r2SCAN molecular dynamics gives the recoil ejection of Br from the surface of initially bare monoclinic HfO2(-111), then modified (added HBr: 0.8 per nm²) (kick along the outward normal to the Br atom, which has 3 Br-Hf bonds to the surface and is outermost, 1.31 nm² cell at 0 K) (remark: not checked against measurements; it probably comes clear as an ion, and the cost of making it neutral is counted) an estimated outward kinetic energy of the ejected Br atom after a recoil of 5.594 eV of 0.10 eV.